According to ωB97M-V//ωB97X-D3(BJ), gaseous VCp(OH) (name: (cyclopentadienyl)(hydroxo)vanadium) (remark: the ion is at best metastable) has a V 4s share of the extra electron's orbital in the relaxed anion of 36 %, a V 3d share of the extra electron's orbital in the relaxed anion of 30 %, a C 2p share of the extra electron's orbital in the relaxed anion of 5 %, a share of the extra electron's orbital in the relaxed anion that lies outside the free atoms' occupied shells of 26 % and a root-mean-square radius of the extra electron's orbital in the relaxed anion of 2.7 Å.